Calculated properties

formula & space group & case & theory & result \\
\hline
CaAuGa6 & P4/mmm & +3% biaxial strain in the (001) plane, other dimensions held & MACE-MPA-0 (machine-learned potential) & energy relative to the unstrained cell 11.53 meV/atom; mean in-plane stress, positive in tension 2.826 GPa \\
Pb₄SSe₂Te & No. 22 & -1.5% biaxial strain in the (110) plane & r2SCAN & energy relative to the unstrained cell 4.222 meV/atom; mean in-plane stress, positive in tension -1.505 GPa \\
PtS₆SnZr & No. 156 & +0.5% biaxial strain in the (0001) plane & PET-MAD-S 1.6+D3(BJ) (machine-learned potential) & energy relative to the unstrained cell 0.592 meV/atom; mean in-plane stress, positive in tension 0.890 GPa \\
ordered HgSe₀.₈Te₀.₂ & No. 160 & +1.5% biaxial strain in the (0001) plane & PBEsol & energy relative to the unstrained cell 3.356 meV/atom; mean in-plane stress, positive in tension 1.188 GPa \\
Cs2NaCoC6N6 & Fm-3m & +2.4% biaxial strain in the (001) plane & PBEsol & energy relative to the unstrained cell 3.358 meV/atom; mean in-plane stress, positive in tension 1.157 GPa \\
hexagonal InN & - & +2.25% shear strain between [1-100] and [11-20] & r2SCAN+D4 & energy relative to the unstrained cell 1.378 meV/atom; shear stress 1.269 GPa \\
Ni₇W & No. 187 & +3% uniaxial strain along [1-100] & PET-OMat-S (machine-learned potential) & energy relative to the unstrained cell 7.611 meV/atom; uniaxial stress, positive in tension 7.127 GPa \\
wurtzite-stannite Cu₂S₄SnZn & - & +2.4% biaxial strain in the (010) plane, other dimensions held & r2SCAN & energy relative to the unstrained cell 11.85 meV/atom; mean in-plane stress, positive in tension 3.874 GPa \\